Calculated properties

formula; space group; method; remark; result
CsDy₂Ag₃Te₅; Cmcm, #63; r2SCAN+rVV10; 4f levels left out; "ΔE_hull 0.0 meV per atom; mass density 6.97 g/cm3; formation enthalpy with spin-orbit coupling -1.032 eV per atom"
colusite Cu₁₃Ge₃MoS₁₆; -; r²SCAN; -; "real part ε_1 of the complex permittivity for 633 nm light 8.4; absorptive part ε_2 of the complex permittivity for 633 nm light 8.1"
SrMgPt2Sn; I-4m2; r²SCAN; -; "abs. cross section per particle volume (small sphere in water, 400–700 nm) 25 μm²/μm³; abs. cross section per particle volume (small sphere in water, 700–1350 nm) 6.9 μm²/μm³"
Mn₃In₂F₈; C2/m, #12; r2SCAN+U+rVV10; -; mean atomic volume 17.8 Å³/atom
Ni₄Rh₃Cu; I4/mmm, #139; r²SCAN; -; "local magnetic moment on Ni 0.95 μB; local magnetic moment on Cu 0.15 μB"
V₈Al; I4/mmm, #139; r²SCAN; -; "second-order elastic constant C11 199 GPa; second-order elastic constant C12 115 GPa; second-order elastic constant C13 102 GPa; second-order elastic constant C33 229 GPa; second-order elastic constant C44 58.5 GPa; second-order elastic constant C66 52.7 GPa"
AgInBi; Immm; r2SCAN+rVV10; -; "reflectance at 450 nm 72 %; reflectance at 550 nm 77 %; reflectance at 633 nm 76 %; reflectance at 650 nm 77 %"
Mg₃Au₂In₃; P-62m, #189; r²SCAN; -; "plasma energy 6.95 eV; rms band velocity at the Fermi level 10.9 ×10⁵ m/s; ρ_0λ product 11.6 ×10⁻¹⁶ Ω m²; lowest plasma frequency ω_p 6.73 eV; maximum plasma frequency 7.37 eV; ρλ along the most favorable axis 10.4 ×10⁻¹⁶ Ω m²"
Sr₂Au₄In₂Al; I4/mmm, #139; r²SCAN; -; (ρλ)_max (worst transport axis) 15.1 ×10⁻¹⁶ Ω m²
Mg₂Ni₃Ge₂; R3m, #160; r²SCAN; -; "real part ε_1 of the complex permittivity for 633 nm light -3.5; absorptive part ε_2 of the complex permittivity for 633 nm light 11"
Zr₂TiN₂; C2/m, #12; r²SCAN; -; "plasma energy 3.25 eV; rms band velocity at the Fermi level 4.02 ×10⁵ m/s; ρ_0λ product 20.5 ×10⁻¹⁶ Ω m²; lowest plasma frequency ω_p 2.46 eV; maximum plasma frequency 4.03 eV; ρλ along the most favorable axis 14.9 ×10⁻¹⁶ Ω m²"
LaInS₃; P2₁/m, #11; r²SCAN; -; "conduction-band density-of-states effective mass 0.69 m0; conduction band effective density of states N_c at 300 K 1.4e+19 cm^-3; ΔE to next CB 0.77 eV; hole effective mass 0.98 m0; hole DOS mass m_dh 1.7 m0; N_V (300 K) 5.5e+19 cm^-3"